[r²SCAN] Ni-Cu compound Ni₇Cu₂ (P3̄1m), neutral Ni vacancy (VNi) (next to 6 Cu and 6 Ni), 27-atom cell, Ni-rich: defect formation energy = 1.22 eV
[optB86b-vdW] niobium tungsten germanide NbWGe₄ (C2/m), (100) slab, 12.5 Å film (remark: doubtful: it includes the strain energy of another functional's geometry): surface energy = 1.62 J/m2